Relaxed structures from a DFT study of N on O's site in TiO2 (I41/amd)

They can include metastable forms and reference structures, such as a clean host or a free molecule. Learned potentials proposed many of the starting structures, and made any amorphous part.

A periodic cell (NO107Ti54, charge +4, net moment 1 μB), relaxed in HSE06:
162
Lattice="-3.7775 7.5551 9.5809 -7.5551 3.7775 -9.5809 -13.2214 -1.8888 4.7904" pbc="T T T"
O -11.319 2.819 -6.413
O -7.55 2.835 -6.418
O -15.079 2.873 -6.371
Ti -16.786 2.68 -5.982
Ti -13.122 2.826 -5.955
Ti -9.424 2.866 -5.985
Ti -5.653 2.879 -5.971
O -13.213 4.71 -5.56
O -9.452 4.715 -5.573
O -16.917 2.91 -4.069
O -13.199 2.826 -4.012
O -9.436 2.831 -4.017
O -5.657 2.825 -4.001
O -9.453 6.604 -4.01
Ti -13.223 4.72 -3.591
Ti -9.428 4.734 -3.58
Ti -17.01 4.699 -3.413
O -11.326 4.733 -3.176
O -7.545 4.709 -3.16
O -15.098 4.716 -3.142
O -17.005 0.932 -1.623
O -13.227 0.938 -1.626
O -9.455 0.947 -1.627
O -5.693 0.935 -1.618
O -1.935 0.991 -1.577
O -20.795 4.724 -1.572
O -16.994 4.727 -1.57
O -13.205 4.731 -1.6
O -9.43 4.738 -1.615
O -5.658 4.71 -1.597
O -13.23 8.524 -1.62
O -9.448 8.477 -1.625
Ti -7.61 0.938 -1.201
Ti -3.89 0.947 -1.163
Ti -15.092 0.958 -1.203
Ti -11.356 1.006 -1.234
Ti -15.025 4.726 -1.162
Ti -7.538 4.695 -1.187
Ti -11.299 4.75 -1.228
Ti -11.334 8.453 -1.229
Ti -18.897 4.722 -1.117
O -18.884 2.83 -0.753
O -15.112 2.819 -0.773
O -7.558 2.817 -0.774
O -3.811 2.821 -0.764
O -11.329 2.865 -0.829
O -18.891 6.603 -0.762
O -15.105 6.607 -0.775
O -11.336 6.636 -0.786
O -7.547 6.602 -0.769
O -11.252 10.394 -0.802
O -11.345 0.978 0.717
O -15.076 0.92 0.78
O -7.618 0.915 0.776
O -3.827 0.936 0.782
O -18.887 4.716 0.817
O -15.091 4.716 0.796
O -7.573 4.714 0.793
O -11.33 4.756 0.75
O -15.12 8.497 0.771
O -11.332 8.533 0.78
Ti -11.341 2.881 1.143
Ti -18.877 2.826 1.246
Ti -15.1 2.804 1.198
Ti -7.583 2.808 1.194
Ti -3.811 2.835 1.208
Ti -22.661 6.615 1.201
Ti -18.889 6.62 1.232
Ti -15.128 6.602 1.201
Ti -11.34 6.617 1.208
Ti -7.55 6.585 1.213
Ti -15.09 10.37 1.169
Ti -11.322 10.366 1.219
O -16.981 2.827 1.637
O -13.217 2.838 1.581
O -9.465 2.837 1.582
O -5.706 2.826 1.635
O -20.782 6.593 1.624
O -17.004 6.608 1.62
O -13.222 6.64 1.62
O -9.449 6.641 1.621
O -13.219 10.409 1.603
O -11.342 3.058 3.108
O -15.068 2.71 3.186
O -7.62 2.708 3.184
O -3.825 2.824 3.2
O -18.895 6.617 3.189
O -15.113 6.629 3.174
O -11.336 6.599 3.174
O -7.559 6.628 3.174
N -11.343 0.181 3.338
Ti -13.449 -1.084 3.592
Ti -16.968 2.814 3.6
Ti -5.74 2.808 3.6
Ti -2.004 2.82 3.61
Ti -13.196 3.008 3.554
Ti -9.498 3.011 3.555
Ti -20.788 6.538 3.585
Ti -16.994 6.595 3.598
Ti -5.67 6.579 3.587
Ti -13.232 6.684 3.567
Ti -9.448 6.684 3.569
O -12.471 0.761 3.736
O -10.214 0.754 3.74
O -16.963 4.703 4.004
O -13.279 4.744 3.991
O -9.398 4.746 3.993
O -5.723 4.708 4.005
O -20.857 8.492 3.994
O -17.008 8.495 4.009
O -13.215 8.502 4.012
O -9.457 8.505 4.019
O -13.242 2.68 5.428
O -9.442 2.683 5.429
O -13.314 -0.863 5.511
O -17.018 2.819 5.577
O -5.684 2.824 5.573
O -20.785 6.629 5.573
O -17.003 6.597 5.566
O -13.213 6.585 5.579
O -9.467 6.585 5.58
O -5.653 6.602 5.573
Ti -17.006 4.705 5.976
Ti -9.44 4.749 6.007
Ti -5.674 4.704 5.981
Ti -13.237 4.759 6
Ti -20.782 8.462 6.015
Ti -17.011 8.479 5.966
Ti -13.235 8.518 5.983
Ti -9.473 8.506 5.985
Ti -13.222 0.925 6.169
O -15.149 0.937 6.439
O -11.341 4.623 6.38
O -18.892 4.713 6.406
O -15.108 4.67 6.391
O -7.573 4.679 6.398
O -3.786 4.704 6.403
O -18.896 8.509 6.399
O -15.114 8.497 6.382
O -11.34 8.492 6.403
O -7.553 8.48 6.404
O -22.666 8.591 6.402
O -11.34 0.896 6.488
O -13.224 4.709 7.939
O -9.458 4.713 7.942
O -17.002 4.711 7.96
Ti -15.137 4.656 8.37
Ti -11.346 4.682 8.372
Ti -7.547 4.707 8.383
O -15.127 2.817 8.788
O -18.895 6.601 8.814
O -15.11 6.613 8.781
O -11.337 6.592 8.805
O -7.561 6.607 8.798
O -15.115 4.706 10.335
O -11.366 4.718 10.364
Ti -15.115 6.641 10.62
Ti -18.951 6.593 10.722
Ti -11.277 6.597 10.731
O -9.465 6.594 11.192
O -16.903 6.543 11.3
O -13.338 6.542 11.308

A periodic cell (NO107Ti54, charge +2, net moment 1 μB), relaxed in HSE06:
162
Lattice="-3.7775 7.5551 9.5809 -7.5551 3.7775 -9.5809 -13.2214 -1.8888 4.7904" pbc="T T T"
O -11.327 2.837 -6.416
O -7.547 2.836 -6.414
O -15.084 2.918 -6.442
Ti -13.178 2.841 -5.994
Ti -9.436 2.834 -5.998
Ti -5.672 2.899 -6.008
O -13.213 4.723 -5.563
O -9.447 4.718 -5.575
O -16.859 2.839 -4.081
O -13.21 2.834 -4.02
O -9.443 2.839 -4.018
O -5.661 2.864 -4.006
O -9.46 6.606 -4.017
Ti -13.219 4.716 -3.59
Ti -9.448 4.716 -3.592
Ti -17.011 4.589 -3.423
O -11.33 4.727 -3.167
O -7.559 4.722 -3.165
O -15.085 4.696 -3.13
O -16.989 0.946 -1.621
O -9.447 0.947 -1.618
O -13.215 0.956 -1.617
O -5.665 0.979 -1.617
O -1.913 0.973 -1.621
O -20.804 4.744 -1.591
O -17.001 4.709 -1.584
O -13.203 4.733 -1.592
O -9.441 4.729 -1.613
O -5.668 4.73 -1.61
O -13.224 8.524 -1.621
O -9.452 8.457 -1.627
Ti -7.587 0.941 -1.218
Ti -15.086 0.953 -1.186
Ti -11.339 1.005 -1.213
Ti -3.808 0.955 -1.188
Ti -18.962 4.735 -1.179
Ti -15.046 4.726 -1.175
Ti -7.558 4.689 -1.2
Ti -11.311 4.759 -1.194
Ti -11.328 8.526 -1.201
O -18.9 2.845 -0.771
O -15.102 2.831 -0.769
O -11.332 2.849 -0.792
O -7.56 2.83 -0.784
O -3.78 2.843 -0.776
O -18.882 6.609 -0.782
O -15.109 6.611 -0.777
O -11.34 6.63 -0.774
O -7.553 6.588 -0.764
O -11.266 10.419 -0.792
O -15.086 0.937 0.785
O -7.575 0.937 0.766
O -11.333 0.952 0.76
O -3.783 0.951 0.773
O -18.898 4.731 0.797
O -15.095 4.726 0.794
O -11.327 4.739 0.778
O -7.571 4.712 0.796
O -15.1 8.5 0.769
O -11.331 8.522 0.771
Ti -15.114 2.835 1.203
Ti -11.35 2.835 1.187
Ti -7.563 2.818 1.197
Ti -3.794 2.845 1.195
Ti -18.885 2.875 1.229
Ti -22.676 6.592 1.195
Ti -18.88 6.627 1.212
Ti -15.118 6.612 1.205
Ti -11.359 6.617 1.192
Ti -7.528 6.582 1.224
Ti -15.101 10.393 1.174
Ti -11.328 10.398 1.19
O -16.999 2.836 1.619
O -13.228 2.821 1.616
O -9.46 2.826 1.597
O -5.682 2.829 1.617
O -20.78 6.595 1.618
O -16.997 6.613 1.616
O -13.218 6.623 1.621
O -9.447 6.646 1.637
O -13.214 10.392 1.608
O -7.586 2.79 3.164
O -3.799 2.832 3.176
O -15.115 2.859 3.177
O -11.347 2.931 3.153
O -18.891 6.606 3.173
O -15.112 6.625 3.176
O -11.333 6.623 3.185
O -7.552 6.623 3.184
N -11.259 -0.634 3.366
Ti -9.331 -1.176 3.533
Ti -9.472 3.077 3.547
Ti -9.456 6.738 3.542
Ti -13.334 -0.903 3.633
Ti -16.991 2.838 3.598
Ti -5.692 2.825 3.594
Ti -1.934 2.81 3.593
Ti -13.231 2.857 3.594
Ti -20.786 6.515 3.571
Ti -16.998 6.612 3.598
Ti -13.228 6.619 3.599
Ti -5.659 6.605 3.604
O -10.536 0.386 3.711
O -13.28 0.98 4.03
O -17.002 4.728 4.015
O -13.244 4.737 4.019
O -5.686 4.716 4.01
O -20.838 8.412 4.009
O -17.021 8.508 4.004
O -13.223 8.506 4.011
O -9.441 8.532 4.018
O -9.427 4.791 4.058
O -9.437 2.431 5.247
O -13.265 -0.927 5.579
O -17.005 2.839 5.573
O -13.201 2.844 5.583
O -5.673 2.829 5.571
O -20.763 6.593 5.59
O -16.987 6.614 5.566
O -13.199 6.618 5.576
O -5.673 6.608 5.573
O -9.444 6.663 5.627
Ti -13.246 0.971 6.001
Ti -16.994 4.726 5.982
Ti -13.209 4.731 5.987
Ti -5.665 4.707 5.982
Ti -9.431 4.927 6.041
Ti -20.75 8.434 6.021
Ti -16.991 8.503 5.975
Ti -13.218 8.508 5.977
Ti -9.426 8.61 6.021
O -15.126 0.954 6.414
O -18.884 4.715 6.412
O -15.105 4.713 6.403
O -11.301 4.674 6.388
O -7.573 4.673 6.392
O -3.785 4.725 6.4
O -18.876 8.479 6.41
O -15.108 8.51 6.399
O -11.333 8.529 6.407
O -7.546 8.518 6.397
O -22.649 8.555 6.406
O -11.36 0.874 6.458
O -16.995 4.714 7.965
O -13.208 4.724 7.957
O -9.437 4.754 7.967
Ti -15.116 4.661 8.359
Ti -11.339 4.7 8.381
Ti -7.538 4.712 8.394
O -15.121 2.824 8.789
O -18.863 6.61 8.811
O -15.111 6.606 8.784
O -11.321 6.612 8.779
O -7.552 6.619 8.792
O -15.113 4.701 10.348
O -11.322 4.717 10.349
Ti -15.096 6.591 10.631
Ti -11.303 6.624 10.732
Ti -18.872 6.606 10.766
O -13.232 6.528 11.161
O -16.939 6.568 11.249
O -9.431 6.6 11.175

A periodic cell (NO107Ti54, charge +3), relaxed in HSE06:
162
Lattice="-3.7775 7.5551 9.5809 -7.5551 3.7775 -9.5809 -13.2214 -1.8888 4.7904" pbc="T T T"
O -15.117 2.838 -6.401
O -11.345 2.856 -6.39
O -7.55 2.649 -6.225
Ti -13.256 2.837 -5.969
Ti -9.543 2.864 -5.92
Ti -5.573 2.852 -5.892
O -13.218 4.725 -5.574
O -9.395 4.728 -5.56
O -17.029 2.831 -4.023
O -13.242 2.838 -4.014
O -5.616 2.841 -3.968
O -9.469 2.855 -3.975
O -9.432 6.61 -4.006
Ti -17.02 4.717 -3.595
Ti -13.25 4.73 -3.599
Ti -9.419 4.755 -3.551
O -15.136 4.724 -3.181
O -11.34 4.712 -3.173
O -7.547 4.728 -3.156
O -1.855 1.017 -1.676
O -13.234 0.933 -1.615
O -5.648 0.937 -1.596
O -16.996 0.974 -1.611
O -9.439 0.955 -1.61
O -17.023 4.72 -1.624
O -13.242 4.706 -1.628
O -9.442 4.696 -1.609
O -5.661 4.724 -1.593
O -20.772 4.833 -1.569
O -13.21 8.456 -1.618
O -9.453 8.458 -1.62
Ti -11.352 4.602 -1.252
Ti -11.337 8.205 -1.321
Ti -11.338 0.921 -1.219
Ti -15.091 0.976 -1.197
Ti -7.543 0.957 -1.178
Ti -3.78 0.956 -1.191
Ti -18.872 4.719 -1.158
Ti -15.116 4.735 -1.204
Ti -7.548 4.719 -1.172
O -18.932 2.835 -0.756
O -11.357 2.804 -0.781
O -7.54 2.834 -0.764
O -3.762 2.835 -0.774
O -15.109 2.851 -0.781
O -11.336 6.498 -0.795
O -18.866 6.622 -0.773
O -15.119 6.615 -0.773
O -7.556 6.613 -0.769
O -11.329 11.213 -0.113
O -11.327 8.419 0.737
O -11.26 0.949 0.771
O -3.756 0.943 0.779
O -15.18 0.97 0.757
O -7.551 0.951 0.793
O -18.882 4.73 0.791
O -15.109 4.729 0.779
O -11.34 4.672 0.798
O -7.548 4.723 0.79
O -15.082 8.513 0.788
Ti -18.889 2.849 1.239
Ti -15.139 2.84 1.193
Ti -11.294 2.78 1.232
Ti -7.536 2.835 1.21
Ti -3.761 2.833 1.198
Ti -22.629 6.626 1.188
Ti -18.877 6.629 1.204
Ti -15.121 6.603 1.197
Ti -7.555 6.608 1.198
Ti -15.1 10.392 1.198
Ti -11.317 6.461 1.261
O -13.224 2.816 1.65
O -9.433 2.841 1.635
O -5.646 2.832 1.616
O -16.995 2.867 1.637
O -20.78 6.634 1.614
O -17.001 6.62 1.621
O -13.222 6.61 1.629
O -9.443 6.585 1.623
Ti -11.318 10.003 1.566
O -13.173 10.422 1.688
O -11.358 -0.878 3.108
Ti -13.232 -0.527 3.235
O -11.332 2.835 3.188
O -7.543 2.833 3.184
O -3.752 2.836 3.169
O -15.103 2.855 3.193
O -18.898 6.621 3.18
O -15.12 6.614 3.178
O -11.327 6.629 3.174
O -7.552 6.594 3.177
Ti -9.443 -0.935 3.595
Ti -16.991 2.844 3.615
Ti -9.431 2.843 3.61
Ti -5.665 2.825 3.59
Ti -1.903 2.818 3.614
Ti -13.231 3 3.551
Ti -20.781 6.61 3.603
Ti -17.013 6.619 3.599
Ti -9.415 6.613 3.613
Ti -5.663 6.601 3.577
Ti -13.255 6.683 3.57
O -9.445 0.944 4.012
O -17.006 4.728 4.025
O -9.433 4.719 4.029
O -5.665 4.721 4.01
O -13.217 4.779 4.021
O -20.826 8.507 4.011
O -17 8.505 4.013
O -13.283 8.516 4.026
O -9.382 8.489 4.04
O -13.222 1.023 4.149
O -16.954 2.832 5.586
O -9.484 2.828 5.586
O -5.69 2.828 5.564
O -13.219 2.985 5.65
O -20.806 6.623 5.577
O -17.014 6.622 5.573
O -9.459 6.606 5.584
O -5.622 6.616 5.572
O -13.204 6.671 5.589
Ti -17.001 4.737 5.983
Ti -9.449 4.719 6.002
Ti -5.7 4.718 5.964
Ti -20.779 8.503 5.986
Ti -17.013 8.501 5.981
Ti -9.468 8.477 5.998
Ti -13.222 8.553 6.027
Ti -13.215 1.302 6.113
Ti -13.208 4.896 6.078
O -15.051 0.87 6.4
O -11.389 0.87 6.398
O -3.779 4.623 6.384
O -18.886 4.724 6.404
O -7.55 4.737 6.407
O -15.113 4.778 6.425
O -11.321 4.768 6.434
O -18.909 8.517 6.394
O -15.119 8.512 6.414
O -11.324 8.533 6.419
O -7.563 8.467 6.404
O -22.713 8.526 6.473
O -17.006 4.726 7.97
O -9.424 4.733 7.982
O -13.215 4.762 7.991
Ti -15.141 4.703 8.372
Ti -11.302 4.722 8.406
Ti -7.543 4.726 8.397
N -3.775 6.61 8.52
O -15.112 2.843 8.802
O -18.931 6.615 8.774
O -15.091 6.61 8.782
O -11.311 6.623 8.815
O -7.49 6.621 8.811
O -15.16 4.727 10.374
O -11.312 4.728 10.371
Ti -18.983 6.604 10.696
Ti -15.002 6.6 10.719
Ti -11.287 6.62 10.765
O -17.001 6.829 11.027
O -13.198 6.585 11.18
O -9.425 6.616 11.196

A periodic cell (NO107Ti54, charge +2, net moment 1 μB), relaxed in HSE06:
162
Lattice="-3.7775 7.5551 9.5809 -7.5551 3.7775 -9.5809 -13.2214 -1.8888 4.7904" pbc="T T T"
O -15.126 2.839 -6.412
O -11.345 2.832 -6.394
O -7.547 2.833 -6.389
Ti -13.255 2.811 -5.991
Ti -9.501 2.838 -5.973
Ti -5.602 2.838 -5.964
O -13.229 4.702 -5.594
O -9.452 4.714 -5.569
O -16.999 2.84 -4.005
O -13.223 2.83 -4.019
O -9.452 2.829 -4.004
O -5.654 2.826 -4.008
O -9.42 6.598 -4.015
Ti -16.981 4.72 -3.587
Ti -13.213 4.719 -3.596
Ti -9.444 4.713 -3.58
O -15.103 4.728 -3.176
O -11.33 4.709 -3.166
O -7.556 4.708 -3.172
O -13.214 0.947 -1.611
O -9.447 0.945 -1.616
O -16.986 0.954 -1.603
O -5.678 0.966 -1.625
O -1.922 1.001 -1.635
O -20.772 4.696 -1.626
O -16.991 4.741 -1.615
O -13.219 4.712 -1.623
O -9.45 4.743 -1.609
O -5.669 4.724 -1.62
O -9.353 8.56 -1.614
Ti -11.33 0.936 -1.188
Ti -7.56 0.95 -1.205
Ti -15.083 0.988 -1.198
Ti -3.798 0.953 -1.199
Ti -18.879 4.713 -1.209
Ti -15.098 4.746 -1.199
Ti -11.337 4.678 -1.192
Ti -7.553 4.719 -1.203
Ti -11.098 8.385 -1.138
O -18.877 2.828 -0.78
O -11.333 2.826 -0.77
O -7.566 2.834 -0.782
O -3.8 2.837 -0.783
O -15.106 2.854 -0.781
O -18.897 6.606 -0.789
O -15.065 6.64 -0.769
O -7.547 6.613 -0.778
O -11.415 6.583 -0.744
O -11.333 0.936 0.787
O -7.564 0.94 0.774
O -15.116 0.959 0.771
O -3.762 0.95 0.779
O -18.878 4.717 0.774
O -15.103 4.736 0.778
O -11.319 4.708 0.801
O -7.554 4.719 0.779
O -15.1 8.515 0.798
O -11.246 8.509 0.815
Ti -18.889 2.827 1.203
Ti -15.119 2.848 1.2
Ti -11.335 2.823 1.22
Ti -7.553 2.84 1.19
Ti -3.776 2.836 1.192
Ti -22.596 6.583 1.164
Ti -18.856 6.582 1.171
Ti -15.092 6.617 1.197
Ti -11.343 6.58 1.243
Ti -7.568 6.601 1.183
Ti -15.109 10.405 1.208
Ti -11.31 10.373 1.345
O -17.001 2.838 1.612
O -13.225 2.838 1.621
O -9.441 2.822 1.626
O -5.667 2.816 1.6
O -20.755 6.596 1.595
O -16.986 6.625 1.599
O -13.211 6.629 1.629
O -9.436 6.598 1.627
O -13.225 10.388 1.635
O -11.36 -1.012 3.187
O -15.117 2.835 3.17
O -11.338 2.829 3.184
O -7.552 2.831 3.172
O -3.772 2.824 3.164
O -18.862 6.608 3.159
O -15.104 6.614 3.179
O -11.331 6.598 3.197
O -7.551 6.604 3.177
Ti -9.467 -0.95 3.596
Ti -13.26 -0.833 3.552
Ti -17.001 2.824 3.587
Ti -9.43 2.814 3.582
Ti -5.667 2.768 3.57
Ti -1.894 2.808 3.58
Ti -13.228 2.862 3.583
Ti -20.678 6.619 3.615
Ti -16.962 6.612 3.595
Ti -13.215 6.641 3.613
Ti -9.419 6.616 3.595
Ti -5.676 6.684 3.573
O -9.465 0.946 4.016
O -13.248 0.967 4.016
O -17.004 4.722 4.004
O -13.253 4.72 4.012
O -9.473 4.714 4.009
O -5.65 4.723 3.979
O -20.731 8.507 4.022
O -17.003 8.496 4.008
O -13.221 8.502 4.013
O -9.443 8.485 4.019
O -13.176 -1.005 5.517
O -5.636 2.807 5.525
O -5.593 6.637 5.518
O -16.999 2.832 5.566
O -13.236 2.823 5.579
O -9.392 2.85 5.584
O -20.758 6.613 5.567
O -16.996 6.613 5.559
O -13.248 6.61 5.569
O -9.393 6.578 5.588
Ti -5.53 4.733 5.818
Ti -9.647 4.707 5.935
Ti -13.214 0.927 6
Ti -17.038 4.718 5.956
Ti -13.329 4.703 5.954
Ti -20.755 8.509 5.99
Ti -16.99 8.503 5.987
Ti -13.227 8.495 5.999
Ti -9.45 8.486 5.989
O -11.382 4.721 6.349
O -15.1 0.919 6.4
O -11.327 0.95 6.403
O -18.893 4.732 6.388
O -15.138 4.715 6.4
O -22.641 8.501 6.419
O -18.88 8.514 6.412
O -15.113 8.498 6.413
O -11.337 8.475 6.399
O -7.563 8.478 6.393
O -3.78 4.58 6.475
O -7.149 4.713 6.73
O -9.51 4.704 7.918
O -17.007 4.733 7.956
O -13.251 4.718 7.958
O -5.105 5.812 8.264
Ti -15.173 4.727 8.403
Ti -11.457 4.733 8.433
Ti -7.796 4.749 8.429
N -4.085 6.536 8.609
O -15.108 2.822 8.806
O -18.907 6.637 8.776
O -15.11 6.601 8.808
O -11.342 6.61 8.791
O -7.65 6.624 8.823
O -11.365 4.724 10.339
O -15.163 4.704 10.36
Ti -18.911 6.635 10.765
Ti -15.117 6.605 10.786
Ti -11.336 6.636 10.784
O -13.241 6.608 11.205
O -9.458 6.604 11.198
O -17.013 6.654 11.187

A periodic cell (NO107Ti54, charge +1), relaxed in HSE06:
162
Lattice="-3.7775 7.5551 9.5809 -7.5551 3.7775 -9.5809 -13.2214 -1.8888 4.7904" pbc="T T T"
O -15.115 2.831 -6.415
O -11.355 2.856 -6.374
O -7.554 2.826 -6.271
Ti -13.228 2.829 -5.979
Ti -9.474 2.846 -5.937
Ti -5.641 2.847 -5.936
O -13.243 4.722 -5.572
O -9.452 4.724 -5.561
O -17.041 2.828 -4.018
O -13.234 2.827 -4.016
O -9.452 2.828 -3.978
O -5.648 2.832 -3.975
O -9.436 6.609 -4.006
Ti -17.007 4.717 -3.598
Ti -13.246 4.723 -3.608
Ti -9.423 4.728 -3.584
O -15.119 4.718 -3.181
O -11.338 4.69 -3.187
O -7.55 4.724 -3.177
O -1.918 1.053 -1.705
O -13.223 0.929 -1.627
O -9.439 0.93 -1.613
O -5.658 0.936 -1.611
O -16.979 0.977 -1.596
O -20.774 4.712 -1.618
O -16.996 4.723 -1.614
O -13.227 4.683 -1.631
O -9.442 4.68 -1.624
O -5.668 4.736 -1.609
O -13.179 8.556 -1.615
O -9.485 8.554 -1.616
Ti -11.344 4.566 -1.264
Ti -11.336 8.191 -1.28
Ti -11.34 0.888 -1.23
Ti -7.543 0.941 -1.193
Ti -3.771 0.948 -1.204
Ti -15.111 0.958 -1.204
Ti -18.879 4.727 -1.192
Ti -15.112 4.724 -1.201
Ti -7.555 4.717 -1.196
O -11.336 6.493 -0.857
O -18.871 2.839 -0.764
O -15.096 2.842 -0.779
O -11.337 2.786 -0.788
O -7.543 2.828 -0.783
O -3.793 2.835 -0.776
O -18.884 6.607 -0.777
O -15.07 6.616 -0.786
O -7.594 6.615 -0.791
O -11.333 8.471 0.624
O -15.128 0.949 0.761
O -11.319 0.927 0.766
O -7.546 0.94 0.776
O -3.736 0.939 0.778
O -18.891 4.727 0.786
O -15.114 4.726 0.775
O -11.336 4.691 0.773
O -7.555 4.72 0.77
O -15.129 8.499 0.774
Ti -18.881 2.839 1.209
Ti -15.118 2.833 1.189
Ti -11.314 2.774 1.225
Ti -7.543 2.825 1.19
Ti -3.772 2.829 1.194
Ti -11.331 6.495 1.232
Ti -22.652 6.615 1.182
Ti -18.883 6.607 1.202
Ti -15.111 6.61 1.187
Ti -7.562 6.609 1.176
Ti -15.093 10.385 1.215
Ti -11.33 10.162 1.38
O -16.996 2.839 1.621
O -13.223 2.825 1.622
O -9.438 2.819 1.609
O -5.661 2.825 1.612
O -20.786 6.613 1.624
O -17.001 6.603 1.619
O -13.219 6.623 1.606
O -9.453 6.616 1.595
O -13.242 10.28 1.706
O -11.301 -0.847 3.083
O -11.332 6.604 3.143
O -11.325 2.833 3.165
O -7.552 2.838 3.166
O -3.778 2.822 3.177
O -15.111 2.852 3.176
O -18.898 6.615 3.179
O -15.107 6.609 3.171
O -7.564 6.598 3.158
Ti -13.226 -0.678 3.358
Ti -9.44 -0.937 3.582
Ti -17.001 2.834 3.598
Ti -9.426 2.838 3.594
Ti -5.664 2.825 3.589
Ti -1.896 2.823 3.591
Ti -13.234 2.925 3.576
Ti -20.785 6.628 3.595
Ti -17.009 6.612 3.592
Ti -13.248 6.647 3.597
Ti -9.422 6.611 3.599
Ti -5.665 6.609 3.565
O -9.424 0.945 4.013
O -13.218 1.027 4.034
O -17.001 4.724 4.009
O -13.209 4.741 4.014
O -9.438 4.719 4.006
O -5.67 4.718 4
O -20.808 8.507 4.01
O -17.003 8.493 4.005
O -13.235 8.491 4.028
O -9.429 8.487 4.027
O -5.669 6.606 5.547
O -16.997 2.835 5.568
O -9.437 2.834 5.564
O -5.674 2.829 5.568
O -13.219 2.852 5.592
O -20.764 6.612 5.561
O -17.006 6.609 5.566
O -13.213 6.609 5.575
O -9.456 6.594 5.563
O -13.221 -0.988 5.691
Ti -13.218 0.989 6.006
Ti -17.002 4.721 5.975
Ti -13.204 4.734 6.019
Ti -9.436 4.713 5.989
Ti -5.674 4.731 5.958
Ti -20.792 8.497 6
Ti -17.016 8.495 5.982
Ti -13.217 8.495 6.01
Ti -9.458 8.487 5.986
O -15.111 0.967 6.41
O -11.329 0.97 6.41
O -18.893 4.717 6.391
O -15.109 4.724 6.402
O -11.317 4.719 6.413
O -7.54 4.721 6.413
O -3.778 4.67 6.367
O -18.897 8.506 6.395
O -15.113 8.487 6.401
O -11.331 8.494 6.411
O -7.578 8.456 6.377
O -22.646 8.393 6.494
O -17.003 4.713 7.956
O -13.212 4.716 7.964
O -9.424 4.72 7.969
Ti -15.118 4.696 8.354
Ti -11.313 4.718 8.388
Ti -7.541 4.737 8.387
O -15.105 2.824 8.792
O -18.912 6.607 8.763
O -15.093 6.591 8.763
O -11.315 6.603 8.798
O -7.515 6.618 8.806
N -3.778 7.449 9.45
O -15.11 4.71 10.342
O -11.311 4.713 10.357
Ti -18.949 6.603 10.722
Ti -15.037 6.585 10.74
Ti -11.299 6.601 10.768
O -17.001 6.602 11.093
O -13.19 6.574 11.157
O -9.43 6.608 11.197
